| formula | space group | case | method | computed band gap [eV] |
|---|---|---|---|---|
| PtSSe | C2/m | 2D sheet, 3 layers thick | HSE12 | 1.42 |
| Ti3Ir2Pt | - | slab model of the (101) surface, thickness ≈ 11 Å, indexed as {301} in the underlying tetragonal cell, Rh substituted for the outermost Ir | hybrid DFT (HSE06) | 0.00 |